Computed values

Compound & Method & Result \\
\hline
trigonal Rb2PtC2(11-20)/trigonal Mg4Ta2O9(0001) junction & r2SCAN+rVV10 with HSE06 band edges & valence band offset of Rb2PtC2 with respect to Mg4Ta2O9 4.44 eV; conduction band offset of Rb2PtC2 with respect to Mg4Ta2O9 0.0367 eV \\
P-3m1 SrMg2Sb2(10-11) on R-3m Ba3V2O8(01-15) & r2SCAN+rVV10 with HSE06 band edges & valence band offset of SrMg2Sb2 with respect to Ba3V2O8 4.39 eV; conduction band offset of SrMg2Sb2 with respect to Ba3V2O8 0.338 eV \\
rhombohedral CdCl2(0001)/cubic AlAs(110) junction, lattice match 2 & r2SCAN+rVV10 with HSE06 band edges & valence band offset of CdCl2 with respect to AlAs -3.09 eV; conduction band offset of CdCl2 with respect to AlAs -0.208 eV \\
I4/mmm KrF2(101) on R-3c Al2O3(01-12) & r2SCAN+rVV10 with HSE06 band edges & valence band offset of KrF2 with respect to Al2O3 -0.716 eV; conduction band offset of KrF2 with respect to Al2O3 -4.27 eV \\
cubic LiBr(100)/monoclinic HfSe3(001) junction & r2SCAN+rVV10 with HSE06 band edges & valence band offset of LiBr with respect to HfSe3 -1.29 eV; conduction band offset of LiBr with respect to HfSe3 4.01 eV \\
cubic CaS(100)/cubic PbTiO3(100) junction & r2SCAN+rVV10 with HSE06 band edges & valence band offset of CaS with respect to PbTiO3 1.26 eV; conduction band offset of CaS with respect to PbTiO3 1.95 eV \\
cubic KCl(100)/SiC(100) [F-43m] junction & r2SCAN+rVV10 with HSE06 band edges & valence band offset of KCl with respect to SiC -4.23 eV; conduction band offset of KCl with respect to SiC 0.140 eV \\
rock-salt LiF(100)/tetragonal BiOBr(001) junction & r2SCAN+rVV10 with HSE06 band edges & valence band offset of LiF with respect to BiOBr -1.83 eV; conduction band offset of LiF with respect to BiOBr 7.23 eV \\